Simulation summary

At the DFT (r2SCAN) level, Ba₃CS (P1̄) shows a density of 3.82 g/cm³, an energy above competing phases of 27 meV/atom, a cohesive energy of 4.33 eV/atom and a states at Fermi level of 0.27 per eV per atom.
According to r2SCAN+rVV10, Ta₂PtTe₅ (Cmcm) (no spin) has a density of 8.99 g/cm³, a cohesive energy of 4.85 eV/atom and a states at Fermi level of 0.16 per eV per atom.